| formula | space group | case | theory | remark | result | lab value |
|---|---|---|---|---|---|---|
| Zr5V2C2N5 | P1 | neutral N-site vacancy (v_N) (site 3 of 5), 28-atom cell | r2SCAN meta-GGA | doubtful: the cells may differ in a second way, such as a distortion that only some of them made, so their differences needn't come from the stated change | density of states within about 0.4 eV of the Fermi level 0.359 states/eV per atom | - |
| Ag2In3Sn3 | C222 | - | HSEsol | - | density of states within about 0.4 eV of the Fermi level 0.337 states/eV per atom | - |
| SrRuO3 | I4/mcm | Al-for-Ru substitution (Al_Ru), 25% Al | DFT-LDA | - | density of states within about 0.4 eV of the Fermi level 0.519 states/eV per atom; spin polarisation near the Fermi level -1.59 %; net spin moment of the cell 4.502 μB; largest spin moment on one atom 0.978 μB | - |
| Pt11Al5 | P2/m | neutral Pt-site vacancy (V_Pt) (site 5 of 7), 32-atom cell | r2SCAN+SOC | - | density of states within about 0.4 eV of the Fermi level 0.353 states/eV per atom | - |
| UNi2Al3 | Cmmm | La substituting for U, 1 in 6 | DFT-LDA | - | density of states within about 0.4 eV of the Fermi level 1.145 states/eV per atom; spin polarisation near the Fermi level 8.61 %; net spin moment of the cell 1.557 μB; largest spin moment on one atom 1.598 μB | - |
| La4SnSb2 | I-42d | Ga substituting for Sn, 1 in 4 | DFT-LDA | - | density of states within about 0.4 eV of the Fermi level 0.837 states/eV per atom | - |
| Hf2Ti6C5 | Cm | neutral Ti-site vacancy (V_Ti) (site 3 of 4), 26-atom cell | HISS | - | density of states within about 0.4 eV of the Fermi level 0.363 states/eV per atom | - |
| AgCu2I4 | P-42m | - | GFN1-xTB (tight binding) | - | density of states within about 0.4 eV of the Fermi level 1.510 states/eV per atom | - |
| Nb3AsTe3 | P63/m | - | r2SCAN+SOC | - | density of states within about 0.4 eV of the Fermi level 0.410 states/eV per atom | - |
| Ca8As5Se | I-4 | - | r2SCAN meta-GGA | - | density of states within about 0.4 eV of the Fermi level 0.490 states/eV per atom | - |
| Hf3CSb | Cmcm | O-for-C substitution (O_C), 1 in 6 | rMS-RPBEl | - | density of states within about 0.4 eV of the Fermi level 0.389 states/eV per atom | - |
| Heusler MnCo2Si | Fm-3m | - | vdW-DF2 | - | density of states within about 0.4 eV of the Fermi level 0.393 states/eV per atom; spin polarisation near the Fermi level 57.40 %; largest spin moment on one atom 2.903 μB | ordered moment 3.57 μB (Heusler, for Mn) |
| ScHfAs | P4/nmm | - | HSE06 hybrid DFT | - | density of states within about 0.4 eV of the Fermi level 0.542 states/eV per atom | - |
| Zr5C3Sn2 | C2/m | - | GGA-PBEsol | - | density of states within about 0.4 eV of the Fermi level 0.297 states/eV per atom | - |
| PtPdAgGa | P4mm | neutral Ag-on-Pt antisite (Ag_Pt), 32-atom cell | HSE06 hybrid DFT | - | density of states within about 0.4 eV of the Fermi level 0.215 states/eV per atom | - |
| UFe2P2 | I4/mmm | - | r2SCAN meta-GGA | doubtful | density of states within about 0.4 eV of the Fermi level 0.668 states/eV per atom; spin polarisation near the Fermi level -42.30 %; largest spin moment on one atom 2.144 μB | - |
| CaSc2In9 | P4/mmm | neutral H interstitial, 24-atom cell | MS-PBEl | - | density of states within about 0.4 eV of the Fermi level 0.437 states/eV per atom | - |
| Sr2Cu | Pnma | - | HISS | - | density of states within about 0.4 eV of the Fermi level 0.685 states/eV per atom | - |
| Pt4Cu3Sn | I4/mmm | - | HSEsol | - | density of states within about 0.4 eV of the Fermi level 0.256 states/eV per atom | - |
| Au4Sn3 | I-43d | - | r2SCAN meta-GGA | - | density of states within about 0.4 eV of the Fermi level 0.346 states/eV per atom | - |
| Ti5Mo3 | Pmm2 | Mn-for-Ti substitution (Mn_Ti) (site 1 of 4), 1 in 20 | GGA-PBEsol | - | density of states within about 0.4 eV of the Fermi level 1.358 states/eV per atom | - |
| Ti3NbGe8 | C222 | - | r2SCAN meta-GGA | - | density of states within about 0.4 eV of the Fermi level 0.307 states/eV per atom | - |
| LaAg2Al2 | I4/mmm | In-for-Ag substitution (In_Ag), 10% In | r2SCAN-L | - | density of states within about 0.4 eV of the Fermi level 0.555 states/eV per atom | - |
| Lu2Rh5B4 | Fmmm | - | GGA-PBEsol | - | density of states within about 0.4 eV of the Fermi level 0.311 states/eV per atom; shear modulus (Hill average) 98.46 GPa; Young's modulus (Hill average) 255.0 GPa; highest zone-centre vibration of the computed cell 796.2 cm⁻¹; Poisson's ratio (Hill average) 0.295; longitudinal speed of sound in a polycrystal 5.660 km/s | - |
| Ti6CuRhPt4 | I4/mmm | - | vdW-DF3-opt1 | - | density of states within about 0.4 eV of the Fermi level 1.040 states/eV per atom; energy of mixing from Ti3RhPt2 and Ti3CuPt2 in the P4/mmm structure -8.010 meV/atom | - |
| Ti3Fe8Pt | P3m1 | neutral Ti-site vacancy (V_Ti) (next to 12 Fe, 3 Pt and 1 Ti), 36-atom cell | r2SCAN meta-GGA | doubtful | density of states within about 0.4 eV of the Fermi level 0.683 states/eV per atom; spin polarisation near the Fermi level -36.75 %; net spin moment of the cell 49.87 μB; largest spin moment on one atom 2.718 μB | - |
| ordered Hf0.5Zr0.5AuGe2 | P4mm | Ga-for-Ge substitution (Ga_Ge) (next to 4 Au and 4 Hf), 1 in 16 | r2SCAN+SOC | - | density of states within about 0.4 eV of the Fermi level 0.414 states/eV per atom | - |
| TiCoSi | P4/nmm | neutral Si-on-Co antisite (Si_Co), 24-atom cell | r2SCAN meta-GGA | - | density of states within about 0.4 eV of the Fermi level 0.573 states/eV per atom | - |
| ScSnTe | P4/nmm | In-for-Sc substitution (In_Sc), 1 in 8 | mBEEF | - | density of states within about 0.4 eV of the Fermi level 0.483 states/eV per atom | - |
| SrAgSi | P63/mmc | - | r2SCAN meta-GGA | - | density of states within about 0.4 eV of the Fermi level 0.676 states/eV per atom | - |
| BaCu2InS4 | I-42m | neutral Ba vacancy, 32-atom cell | DFT-LDA | doubtful: the average over energy may be far from the value at the Fermi level itself, and can even change the other way | density of states within about 0.4 eV of the Fermi level 0.534 states/eV per atom | - |
| LaYSbO2 | I4mm | - | BEEF-vdW | - | density of states within about 0.4 eV of the Fermi level 0.167 states/eV per atom | - |